Calculated properties

r²SCAN+rVV10 run on Ru2 adsorbed on the fluorinated α-Al2O3(0001) surface with 15.3 bridging F atoms per nm², most favorable lying-down configuration finished: smallest Ru-Ru separation within the cluster = 2.09 angstrom, nearest-neighbour distance to surface F = 3.07 angstrom, overall charge state of the cluster from Bader charge analysis = 0.08 e, ms of the cluster (Hirshfeld, net) = 4.0 μ_B, cluster adhesion energy referenced to the unrelaxed gas-phase cluster in its supported shape (positive means bound) = 0.27 eV
r²SCAN+rVV10 run on Ru_3 cluster on α-cristobalite SiO2(101) (2.4 OSiMe3/nm², 2.4 OH/nm²), most favorable lying-down configuration (remark: may include a change of the surface itself; an atom lies within the surface; the flat form isn't level) finished: smallest Ru-Ru separation within the cluster = 2.22 angstrom, nearest-neighbour distance to surface H = 1.97 angstrom, overall charge state of the cluster from Bader charge analysis = 0.20 e, ms of the cluster (Hirshfeld, net) = 5.7 μ_B, cluster adhesion energy referenced to the unrelaxed gas-phase cluster in its supported shape (positive means bound) = 1.89 eV
r²SCAN+rVV10 run on a 3-atom Ru cluster on hydroxylated monoclinic HfO2(-111), with 2.3 terminal OH and 2.3 bridging OH per nm², lowest heaped or upright form finished: smallest Ru-Ru separation within the cluster = 2.22 angstrom, nearest-neighbour distance to surface O = 2.14 angstrom, overall charge state of the cluster from Bader charge analysis = 0.18 e, ms of the cluster (Hirshfeld, net) = 5.8 μ_B, cluster adhesion energy referenced to the unrelaxed gas-phase cluster in its supported shape (positive means bound) = 3.70 eV